- GaInZnO<sub>4</sub> (space group R3m), substitutional Hf on the Ga site (Hf<sub>Ga</sub>), modeled as ordered, q = +1 defects at 1E20/cm³, 300 K, single-mode relaxation-time approximation, no phonon scattering by electrons or holes: r2SCAN + T-matrix and Boltzmann transport (remark: this method missed its lab check on dopants that give free carriers; the defect's scattering is probably a little low; the real, disordered material conducts heat much less well) phonon mean-free-path threshold below which 50% of heat conduction occurs 200 nm